First-principles data

formula & method & remark & E$_a$ relative to separately adsorbed reactants [eV] \\
\hline
the reaction cyclo[C(CH2CH2)CH(O)CHCHCHCH]* + O* → cyclo[C(CHCH2)CH(O)CHCHCHCH]* + OH* on Ru(10-15) & optB88-vdW//rev-vdW-DF2 & the same calculation in rev-vdW-DF2 missed its lab check; a lower path, on which other bonds change too, may exist & 1.75 \\